ScPSe$_3$S (P$\bar{1}$) by r2SCAN+rVV10 and r2SCAN -> wavenumber of the most intense infrared band 463 cm-1, absolute infrared intensity of the most intense band 463 km/mol, sum of IR intensities 1803 km/mol, ω$_{LO}$,max 535 cm-1
half-Heusler FeZrTe by DFT (r2SCAN) -> largest squared electromechanical coupling factor for thickness-shear vibration 1.5 %, maximum e$_{31}$,f of a clamped film 0.72 C m⁻², maximum thin-film energy harvesting figure of merit 1.7 GPa
La$_2$OSe$_2$ (Pnma) by r2SCAN+rVV10 -> specific isochoric heat capacity c$_v$ at T = 298 K 0.258 J g⁻¹ K⁻¹
sodium lutetium sulfide (R$\bar{3}$m), hole-type charge carriers by HSE06 + spin-orbit coupling -> maximum power factor divided by relaxation time at 300 K with a Seebeck coefficient magnitude of at least 100 μV/K 7.3 ×10¹⁰ W/(m K² s)